Calculated properties

second transition state in the aqueous cleavage of the Si-O bond of Si(OSiH3)2(SiH3)-OSiH3 (a cluster model of silicon's native oxide) by F⁻, 3 further explicit waters, etchant at 1 mol/L, associative path; at this point: Si-O breaks by ωB97M-V/SMD//B3LYP-D4 → Wiberg bond index of the Si–O bond to the leaving group 0.14, intrinsic atomic orbital partial charge on the central silicon atom 1.55 e, IAO charge on the leaving O -1.03 e
6-atom Ta cluster on CH3-terminated Si(111), with one CH3 per top-layer Si atom, lowest-energy structure found, unreacted with the surface by HSE06+D3(BJ)//r2SCAN+rVV10 (remark: the same calculation in r2SCAN+rVV10 missed its lab check; rests on an intact structure that is metastable against reacting with the surface) → dissociation energy into adsorbed 4-atom and 2-atom clusters 7.21 eV
fluorinated monoclinic HfO2(-111), with 18.3 F per nm², band of the Hf-F stretch of F bonded to Hf (6 modes per cell), 1.3 nm² surface cell by r2SCAN+rVV10 → avg. bond length (stretching bonds) 1.890 Å, axial component of the bond's Cartesian interatomic force constant 25.1 eV/Å²
amorphous InGaZnO_x (In/Ga/Zn molar ratio 5/1/6), Zn atom (bonded to 4 O; 3.78 Å from the defect) at an O vacancy (charge +2; the missing O was bonded to 1 In and 3 Zn; nearest metals Zn at 1.8 Å, Zn at 2.4 Å, Zn at 2.5 Å, Zn at 2.9 Å and In at 3.2 Å) by HSE06 on r2SCAN geometries (remark: such values missed their lab check; a learned potential made the glass) → electric quadrupole interaction constant C_Q(⁶⁷Zn) 24.4 MHz
SiH2Cl2 adsorbed on GaN(0001), with OH on three in four of the top Ga atoms and H2O on the rest, coverage 0.95 per nm², intact by rev-vdW-DF2//r2SCAN+rVV10 (remark: not checked against measurements; the slab has an unscreened polarization field; the surface is metastable, as it has a lower form; at best metastable, as a reacted form is lower in r2SCAN+rVV10; a bond of the surface opens) → adsorption energy E_ads (negative = exothermic) -0.47 eV
SiCl(CH3)3 + SiH2 → CH3SiH2SiCl(CH3)CH3 (insertion, gas phase) by ωB97X-D3(BJ) → ΔS_rxn at 298 K and 1 bar -138.6 J/(mol K), zero-point energy correction to the reaction enthalpy 15.8 kJ/mol
ordered Ge0.25Si0.75 (space group P-4m2), N_Ge center, chemically ordered alloy, growth conditions giving the lowest formation energy, Δμ(N) = -2.23 eV, Δμ(Ge) = 0 eV with respect to elemental N and Ge by r2SCAN with HSE06 band edges (remark: not checked against measurements) → formation energy (charge +1, Fermi level at VBM) 3.49 eV, formation energy (charge 0, Fermi level at VBM) 3.73 eV, formation energy (charge -1, Fermi level at VBM) 4.55 eV, ΔHf (EF = E_VBM + Eg/2) 3.73 eV
gas-phase dissociative ionization e⁻ + cyclopentanone → C5H7O⁺ (SMILES O=C1[CH]CCC1) (rearranged) + H + 2 e⁻ by CCSD(T)//ωB97X-D3(BJ) → 0 K thermochemical threshold energy 11.31 eV